Calculated properties

Q: What does PBEsol on r²SCAN+rVV10 geometries give for a freestanding anatase-phase (I41/amd) TiO2 nanosheet with (100) faces and 7 cation layers (uncovered surfaces) (remark: not checked against measurements; these methods wrongly put other TiO2 phases below rutile)?
A: The energy with the rutile-structured bulk (P42/mnm) taken as zero is 170.7 meV per cation and the relative energy of the corresponding bulk phase (bulk rutile, P42/mnm, taken as zero) is -63.4 meV per cation.